DFT results

When B at the Si position neighboring P at the Si position in beta-SiC (global-minimum configuration found for each charge state) is calculated with DD-r2SCAN (remark: not checked against measurements), the lowest principal value of the elastic dipole (positive if it expands the crystal) (charge 0) is -13.2 eV, the middle principal value of the elastic dipole (positive if it expands the crystal) (charge 0) is -13.1 eV and the highest principal value of the elastic dipole (positive if it expands the crystal) (charge 0) is -12.6 eV.
When a Hf vacancy in ferroelectric orthorhombic HfO2 (global-minimum configuration found for each charge state) is calculated with HSE (remark: not checked against measurements), the lowest principal value of the elastic dipole (positive if it expands the crystal) (charge -2, Fermi level at the valence band top) is -1.9 eV, the middle principal value of the elastic dipole (positive if it expands the crystal) (charge -2, Fermi level at the valence band top) is 9.0 eV and the highest principal value of the elastic dipole (positive if it expands the crystal) (charge -2, Fermi level at the valence band top) is 18.5 eV.